Computed values

* defect-free Si-O bonding site near the interface of an a-SiO2 film on a-InGaZnO4 (model 2), 0.8 Å into the amorphous SiO2 from interface 2, total charge 0, reaction: Si-O + H2O → Si-OH + H-O: RPBE (remark: one path at one site in one model; an end point may not be fully relaxed; the path dips below its end; not checked against measurements) energy difference between final and initial states, E_f − Ei 0.80 eV
* silicon dangling bond with two O back-bonds and one Si back-bond near the SiO2/Si(111) interface, 1.4 Å into the amorphous SiO2 from interface 1, total charge 0, reaction: Si• + NH3 → Si-NH2 + H: DFT-r2SCAN (remark: one path at one site in one model; the released atom ends up bonded, not free; an end point may not be fully relaxed; the path dips below its end; not checked against measurements) energy difference between final and initial states, E_f − Ei -0.81 eV
* threefold-coordinated Si atom (Si_3≡Si•) near the interface of HfO2/SiO2 on Si(001), 0.4 Å into the Si from interface 1, the upper (001) face of Si against SiO2, total charge +1, reaction: Si-H + H on an anion → bare Si + H2: HISS (remark: one path at one site in one model; the reactants have a lower arrangement; the products have a lower arrangement; the same calculation in HSE06 missed its lab check) energy difference between final and initial states, E_f − Ei 0.44 eV
* near-interface Si dangling bond backed by three C, SiO2 on 4H-SiC(1-100), 0.2 Å into the 4H-SiC from interface 1, total charge 0, reaction: Si• + H2 → Si-H + H: DFT-HSE06 (remark: one path at one site in one model; the end was held apart, and is no minimum; this method missed its lab check) energy difference between final and initial states, E_f − Ei 0.96 eV